G0W0@r2SCAN gives GaMgLiO$_{3}$ (space group Cmc2$_{1}$) (atoms: as cut) a bandgap calculated with G0W0 of 5.75 eV.
G0W0@r2SCAN predicts that Ba$_{6}$CaZrB$_{6}$O$_{18}$ (space group R$\bar{3}$) has a bandgap calculated with G0W0 of 7.13 eV.
G0W0@r2SCAN predicts that SrK$_{3}$TeBr$_{3}$ (space group P4/mmm) has a bandgap calculated with G0W0 of 4.32 eV.
G0W0@r2SCAN gives SiC (space group Pm$\bar{3}$n) a bandgap calculated with G0W0 of 3.10 eV. Experimentally, SiC (α, P63mc) has a band gap of 3.03 eV (0 K, indirect).
G0W0@r2SCAN gives In4As3P (space group Pmm2) a bandgap calculated with G0W0 of 0.57 eV.
G0W0@r2SCAN predicts that Al$_{5}$Ga$_{2}$RbO$_{2}$N$_{6}$ (space group Cmc2$_{1}$) has a bandgap calculated with G0W0 of 4.76 eV.
G0W0@r2SCAN predicts that Li$_{2}$N$_{2}$H$_{6}$Te (space group C2/m) (atoms: as cut) has a bandgap calculated with G0W0 of 4.30 eV.
G0W0@r2SCAN gives Ba$_{2}$Sr$_{2}$O$_{7}$ (space group P4/mmm) a bandgap calculated with G0W0 of 4.23 eV.
G0W0@r2SCAN predicts that ordered In$_{0.5}$Ga$_{2.5}$O$_{4}$F (space group C2/m) (atoms: as cut) has a bandgap calculated with G0W0 of 4.43 eV.
G0W0@r2SCAN predicts that Ca3SiO5 (space group P4/ncc) has a bandgap calculated with G0W0 of 6.70 eV.
G0W0@r2SCAN predicts that HgNH$_{2}$Cl (space group Pmma) has a bandgap calculated with G0W0 of 4.76 eV.
G0W0@r2SCAN predicts that NbVO5 (space group Pnma) has a bandgap calculated with G0W0 of 4.06 eV.
G0W0@r2SCAN gives KAl4O2N3 (space group P-4m2) a bandgap calculated with G0W0 of 6.22 eV.
G0W0@r2SCAN gives HgZnS$_{2}$HCl (space group P2$_{1}$/m) a bandgap calculated with G0W0 of 3.09 eV.
G0W0@r2SCAN gives RaTe (space group Pm$\bar{3}$m) a bandgap calculated with G0W0 of 2.34 eV.
G0W0@r2SCAN predicts that Rb2BaHfO4 (space group P2/c) has a bandgap calculated with G0W0 of 5.14 eV.
G0W0@r2SCAN gives GaGeH$_{3}$CO$_{3}$ (space group R$\bar{3}$) a bandgap calculated with G0W0 of 6.80 eV.
G0W0@r2SCAN predicts that Ti$_{2}$BaNa$_{4}$Si$_{10}$B$_{2}$O$_{30}$ (space group P$\bar{1}$) has a bandgap calculated with G0W0 of 6.64 eV.
G0W0@r2SCAN predicts that zinc-blende GaP (space group F$\bar{4}$3m) has a bandgap calculated with G0W0 of 2.40 eV. In experiments on it, the band gap is 2.25 eV (zincblende, indirect).
G0W0@r2SCAN gives Zn$_{2}$PI (space group I$\bar{4}$2d) a bandgap calculated with G0W0 of 3.07 eV.
G0W0@r2SCAN predicts that ordered Sn$_{0.5}$Ge$_{0.5}$OF$_{2}$ (space group P$\bar{1}$) has a bandgap calculated with G0W0 of 5.98 eV.
G0W0@r2SCAN predicts that ordered SrSmGa$_{0.75}$Al$_{0.25}$O$_{4}$ (space group P$\bar{1}$) (against: CdTe) (remark: 4f levels left out) has a bandgap calculated with G0W0 of 6.27 eV.
G0W0@r2SCAN gives (H3O)HgF3 (space group R3c) a bandgap calculated with G0W0 of 5.03 eV.
G0W0@r2SCAN predicts that NaBa$_{6}$NbB$_{6}$O$_{18}$ (space group R$\bar{3}$) has a bandgap calculated with G0W0 of 5.44 eV.